Computed values

crystal & symmetry & functional & average distance from the Pb site to its 6 nearest neighbors [Å] \\
\hline
monoclinic Pb$_3$SnSe$_2$Te$_2$ & C2/m & r2SCAN & 3.183 \\
monoclinic Pb$_3$SrBa$_2$O$_9$ & Pm & PBEsol & 2.149 \\
PbSnS2 & P21/c & LDA & 2.959 \\
monoclinic Pb$_3$Ge & C2/m & PBEsol & 3.310 \\